First-principles data

amorphous HfO2 with 6.7 OH per nm², reaction Hf(NMe2)4 → HfC8H24N4(H)* (in which the surface's O-H bond parts, with what it took from the surface in brackets; Hf(NMe2)4 = tetrakis(dimethylamido)hafnium) at a full inhibitor layer of (diethylamino)trimethylsilane (bound by SiMe3(NEt2) + H* → SiC3H9* + C4H11N; 2.5 per nm²), 1.19 nm² cell / r2SCAN+rVV10 (remark: not checked against measurements; one patch of a glass that a learned potential made) / ΔE‡ relative to the separated reactants -0.55 eV / energy barrier with respect to the adsorbed state 0.33 eV / E_TS(inhibited) − E_TS(uninhibited), each at its best site 1.90 eV
Mo at the Σ13 (31-40)[0001] symmetric tilt grain boundary in hcp Ru, one solute atom per 0.83 nm² / RPBE (remark: the same calculation in r2SCAN missed its lab check) / minimum segregation energy over all sites, relative to a substitutional site in bulk Ru (negative if bound) -0.34 eV
amorphous TiO2 with 4.1 OH per nm², reaction O-H* + Ru(tmm)(CO)3 → O-Ru(CO)3(tmm·H)* (Ru(tmm)(CO)3 = tricarbonyl(trimethylenemethane)ruthenium) at a full inhibitor layer of acetylacetone (enol) (bound by Hacac + OH* → C5H7O2* + H2O; 2.0 per nm²), 1.46 nm² cell, gas at 10 Pa / transition-state theory on rev-vdW-DF2//r2SCAN+rVV10 (remark: not checked against measurements; from a constrained structure, not a true saddle; one patch of a glass that a learned potential made; with estimated vibrations) / activation energy of the reaction from the adsorbed state, from the local Arrhenius slope at 250 °C 1.45 eV / log10 k_fwd (k_fwd in s⁻¹, adsorbed reactant) at 250 °C -1.2 / log10(k_−1/s⁻¹) for the reverse step at 250 °C 5.4 / log10 of the forward rate per site in s⁻¹ at 250 °C, ignoring the reverse reaction -9.0
surface decomposition of CH2NH2* to CH2NH* + H* on the Si termination of CoSi2(111) / rev-vdW-DF2 / N–H distance in the transition state, breaking bond 1.36 Å / abs(ν_imag) at the TS, rigid slab 1080 1/cm / Bader charge on the adsorbate in the transition state (net) -0.99 e / zero-point energy contribution to the forward activation barrier -0.20 eV
surface decomposition of CH3N* to CH3* + N* on the Si termination of Mo3Si(110) / harmonic transition-state theory on optB88-vdW//rev-vdW-DF2 (remark: the same calculation in rev-vdW-DF2 missed its lab check on barriers) / log10 of the forward rate constant in s⁻¹ at 200 °C -5.2 / log10 of the forward rate constant in s⁻¹ at 300 °C -2.0 / log10 of the forward rate constant in s⁻¹ at 400 °C 0.3 / log10 of the reverse rate constant in s⁻¹ at 300 °C, per site at unit coverages -1.7
gaseous Ta(NtBu)H2, name: (tert-butylimido)dihydridotantalum / ωB97M-V//ωB97X-D3(BJ) (remark: a ground state's spin is unsure; spin-contaminated) / energy of the relaxed anion relative to the anion at the neutral geometry -0.23 eV
PbZnBa (P63/mmc, #194), r2SCAN structure / PBEsol + Boltzmann transport with a constant mean free path (remark: the same calculation in r2SCAN missed its lab check; so anisotropic that a polycrystal's value can lie far from the mean) / apparent charge-carrier density from the modulus of the mean Hall constant at 295 K 0.137 ×10²² cm⁻³ / ratio of Hall mobility to mean free path (in nm) at 295 K 5.29 cm2/V·s
amorphous InGaZnO4, Ga atom (bonded to 4 O; 3.71 Å from the defect) at an O vacancy holding two H (charge +2; as one H on metal and a hydroxyl; the missing O was bonded to 2 In, 1 Ga and 1 Zn; nearest metals Ga at 2.0 Å, In at 2.2 Å, Zn at 2.5 Å, In at 2.5 Å and Zn at 3.2 Å) / r2SCAN (remark: not checked against measurements; a learned potential made the glass; without the cell's charged background, about 0.2 eV higher per unit of positive charge; with the core hole its sign may differ) / ΔE_B(Ga 1s, initial state) with respect to the pristine-film Ga average 0.06 eV / defect-induced initial-state shift in the Ga 1s binding energy of the same atom 0.10 eV
amorphous In-Ga oxide (In:Ga = 1:1), In atom (with a share of the trapped electrons; neighbours O at 2.08, 2.14, 2.17 and 2.50 Å; nearest metal Ga at 2.55 Å; 2.19 Å from the defect) at an O vacancy (charge 0; the missing O was bonded to 1 In and 2 Ga; nearest metals Ga at 1.6 Å, In at 2.2 Å, Ga at 3.1 Å, Ga at 3.7 Å and In at 3.8 Å) / r2SCAN (remark: a learned potential made the glass) / s-electron gain inside the atomic sphere vs. the same atom with no defect 0.16
amorphous SiO2 with 4.1 OH/nm², reaction O-H* + HfCp2Me2 → O-Hf(C5H5)2Me* + CH4 (HfCp2Me2 = bis(cyclopentadienyl)dimethylhafnium) at a full inhibitor layer of butylphosphonic acid (bound by BuPO3H2 + OH* → PC4H10O3* + H2O; 3.4 per nm²), 1.45 nm² cell, gas at 10 Pa / transition-state theory on rev-vdW-DF2//r2SCAN+rVV10 (remark: not checked against measurements; from a constrained structure, not a true saddle; one patch of a glass that a learned potential made; the final products' energy is unknown; the slab has a lower form; with estimated vibrations) / log10(net TOF / s⁻¹) at 150 °C, without competing reactions -36.9 / log10(net TOF / s⁻¹) at 250 °C, without competing reactions -30.2 / log10(net TOF / s⁻¹) at 350 °C, without competing reactions -25.6
antipolar orthorhombic (Pbca) Hf0.5Zr0.5O2 doped with 3.12 cat.% Mg, charge-compensated by oxygen vacancies on 1.56% of the O sites, clamped to the polar phase's (001) plane at +2% biaxial strain, in its own lowest orientation, one quasi-random Zr16Hf15MgO63 cell / LDA (remark: not checked against measurements) / relative energy (polar Pca2_1 film = 0) -24.8 meV per formula unit
amorphous Ta2O5 with 4.7 OH/nm², reaction C4H9S* + H2 → BuSH + H* at a full inhibitor layer of butanethiol (bound by BuSH + OH* → C4H9S* + H2O; 3.1 per nm²), 1.27 nm² cell / HSE06-D3(BJ)//r2SCAN+rVV10 (remark: r2SCAN+rVV10 missed its lab check on layers' densities and losses; one patch of a glass that a learned potential made; the slab has a lower form) / energy barrier with respect to the adsorbed state 1.23 eV / ΔE‡ relative to the separated reactants 1.18 eV / adsorbed-product state energy with respect to the isolated reactants 0.68 eV / energy of the separated products relative to the separated reactants 1.57 eV / by-product desorption energy 0.89 eV